Calculated properties

the reaction Co(tmeda)Cl2* → CoCl2* + tmeda* on Si-terminated CoSi2(111) precovered with 8.1 H per nm² (1.49 nm² cell, tmeda: tetramethylethylenediamine) was studied in optB88-vdW//rev-vdW-DF2 (remark: the same calculation in rev-vdW-DF2 missed its lab check on clean surfaces' barriers; an adsorbed state may be short-lived; it may split as it lands; the layer has a lower arrangement that the search missed), where its activation energy (E_a) relative to the adsorbed reactant state equals 0.67 eV.

the reaction Al(N(CH3)2)2* → Al(N(CH3)2)* + N(CH3)2* on Al/Rh-terminated RhAl(110) precovered with 11.9 Al per nm² (1.01 nm² cell) was studied in RPBE//rev-vdW-DF2, where its activation energy (E_a) relative to the adsorbed reactant state equals 1.00 eV, its reverse reaction barrier with respect to separately adsorbed products equals 1.11 eV and its ΔE_a,app (covered − clean), with gas-phase reference states equals 0.39 eV.

the step H₂O* → OH* + H* on TMM-precovered Ru(0001) (2.9 TMM/nm²) (1.02 nm² cell, tmm: trimethylenemethane) was studied in RPBE//rev-vdW-DF2, where its activation energy (E_a) relative to the adsorbed reactant state equals 1.20 eV, its reverse reaction barrier with respect to separately adsorbed products equals 0.90 eV and its TS energy vs. gas-phase reactant equals 1.21 eV.

Within r²SCAN+rVV10//rev-vdW-DF2, the reaction Ni(tmeda)Cl* → Ni(tmeda)* + Cl* on Si-terminated NiSi2(111) (tmeda: tetramethylethylenediamine) (remark: the same calculation in rev-vdW-DF2 missed its lab check) is found to have an activation energy (E_a) relative to the adsorbed reactant state of 0.28 eV.